Simulation summary

formula	symmetry	theory	effective mass of electrons [m_e]
CsAgF2	R-3m	r²SCAN	0.96
SrMg3SnN4	Cm	optB86b-vdW	0.18